## Ta$_{7}$VC$_{8}$ [P$\bar{1}$, no. 2], point defect Si$_{C}$ (site 4 of 4), 1 in 16
HSE06 results
ΔE$_{sub}$: 2.55 eV

## TiAl$_{3}$ [I4/mmm, no. 139]
r2SCAN results
a-axis length: 3.851 Å
lattice parameter c: 33.60 Å